Q: What does DFT-r2SCAN give for LiZrRuSb [F-43m]?
A: The hole mass (harmonic mean over directions) is 0.644 m_e.

Task: estimate the SevenNet-l3i5+D3(BJ) (machine-learned potential) result for As4 Be1 Ge2 Zn1 [I-4] (uniaxially strained by +1% along [110]) (remark: without LO-TO splitting).
Answer: highest zone-center phonon frequency 512 cm-1